1. trigonal NiPd2Sc3 (space group P-3m1), (10-10) face, 11.8 Å thick film: r2SCAN+rVV10 surface formation energy 1.70 J/m^2
2. monoclinic Ge3MoSiW (space group Cm), (010) face, 9.8 Å thick film: WC (remark: doubtful: it includes the strain energy of another functional's geometry) surface formation energy 2.35 J/m^2
3. hexagonal AuBaGe (space group P-6m2), (11-20) face, 4.4 Å thick film: PET-OMat-S (machine-learned potential) surface formation energy 0.60 J/m^2
4. trigonal CMoV (space group P3m1), (11-20) face, 4.4 Å thick film: r²SCAN surface formation energy 3.46 J/m^2
5. In5P3Sb2 (space group C2), (100) surface, 9.7 Å film: r²SCAN surface formation energy 0.77 J/m^2
6. Sn3P4 (space group R-3m), (11-20) surface, 10.2 Å film: HISS (remark: doubtful: it includes the strain energy of another functional's geometry) surface formation energy 0.55 J/m^2
7. orthorhombic CaGa4Ir (space group Pmma), (001) face, 6.9 Å thick film: HISS (remark: doubtful: it includes the strain energy of another functional's geometry) surface formation energy 1.18 J/m^2
8. SrCo2Ga2 (space group P4/nmm), (100) surface, 6.2 Å film: MACE-MPA-0 (machine-learned potential) surface formation energy 0.99 J/m^2
9. SrLaZn2Si2 (space group P-3m1), (11-20) surface, 8.4 Å film: PET-OMat-S (machine-learned potential) surface formation energy 1.03 J/m^2
10. tetragonal FePdSi2Y (space group I-4m2), (100) face, 9.9 Å thick film: GGA-PBEsol surface formation energy 2.09 J/m^2
11. orthorhombic La2Ni3 (space group Cmce), (110) face, 8.8 Å thick film: PET-OMat-S (machine-learned potential) surface formation energy 0.92 J/m^2
12. orthorhombic Ga (space group Cmcm), (010) face, 16.0 Å thick film: MACE-MPA-0 (machine-learned potential) surface formation energy 0.49 J/m^2 [measured: Ga (Cmce): mean surface energy 0.77 J/m² (293 K)]